Computed values

Compound & Symmetry & Theory & Result \\
\hline
C16H17NO5 & P-1 & r²SCAN+rVV10 & mean Bader charge (C) 0.28 e; mean Bader charge (H) 0.17 e; mean Bader charge (O) -1.24 e; mean Bader charge (N) -1.19 e \\
Pt4NiV5 & P4/mmm & r2SCAN & mean Bader charge (V) 1.06 e; mean Bader charge (Ni) -0.89 e; mean Bader charge (Pt) -1.11 e \\
C8H10N6O5 & P2_1 & r²SCAN+rVV10 & mean Bader charge (C) 0.68 e; mean Bader charge (H) 0.25 e; mean Bader charge (O) -0.66 e; mean Bader charge (N) -0.77 e \\
Ba2Mg3Zn2 & C2/m & r2SCAN & mean Bader charge (Ba) 1.02 e; mean Bader charge (Mg) 0.78 e; mean Bader charge (Zn) -2.18 e \\